the Nb2Co3Sn(10-10) surface (#194) (t_film = 4.3 Å) was studied in r2SCAN, where its density of states within about 0.2 eV of the Fermi energy equals 0.792 states/eV per atom and its maximum atom-resolved spin moment equals 1.789 μB.

Ga substituting for Al in Co2FeAl (Fm-3m) (1 in 8) was studied in HSEsol, where its density of states within about 0.4 eV of the Fermi energy equals 0.420 states/eV per atom, its spin polarisation in the vicinity of the Fermi level equals -38.48 %, its total spin moment per cell equals 40.69 μB and its maximum atom-resolved spin moment equals 3.163 μB.

Within LDA, UNI (#129) is found to have a maximum atom-resolved spin moment of 1.785 μB.

Hg substituting for Ag (3-fold site) in Ca2RuAg3O6 (C2/m) (1 in 9) was studied in MACE-MPA-0 (machine-learned potential) (remark: not the ground state), where its substitution energy E_sub equals 0.0 eV.

Within r2SCAN, ScFeC2 (P4/nmm) is found to have a density of states within about 0.4 eV of the Fermi energy of 0.369 states/eV per atom, a spin polarisation in the vicinity of the Fermi level of -33.94 % and a maximum atom-resolved spin moment of 1.360 μB.

In3GaSe4 (#8) was studied in HSE06+D3(BJ), where its theoretical band gap Eg equals 1.2 eV.

Within LDA, PdCd (P4/mmm) is found to have a density of states within about 0.2 eV of the Fermi energy of 0.271 states/eV per atom and a mean magnitude of the group velocity on the Fermi surface of 10.30 10⁵ m/s.

Within r²SCAN+rVV10, the Pt2NiCu9(0001) surface (#164) (t_film = 18.8 Å) is found to have a density of states within about 0.2 eV of the Fermi energy of 0.436 states/eV per atom.

Within r²SCAN+SOC, a neutral Mo vacancy (site 6 of 7) in W2Mo13 (P-1) (30-atom cell, Mo-rich) (remark: doubtful: it includes the strain energy of another functional's geometry) is found to have an E_f of 3.3 eV.

Within r2SCAN, a neutral B vacancy in Ga2AlBAs4 (R3m) (72-atom cell) is found to have a theoretical largest eigenvalue gap in the neighborhood of the Fermi level of 0.338 eV and a theoretical occupied-unoccupied gap of 0.000 eV.

Within r²SCAN+SOC, the neutral Mg_Ca defect in CaMgAu2 (#123) (simulation box of 32 atoms) is found to have a density of states within about 0.4 eV of the Fermi energy of 0.362 states/eV per atom.

Within TPSS, the neutral Zn_Ti defect (11-fold site) in Ti6ZnTe2 (#189) (27-atom supercell, elemental reference states) (remark: doubtful: it includes the strain energy of another functional's geometry) is found to have an E_f of 1.2 eV.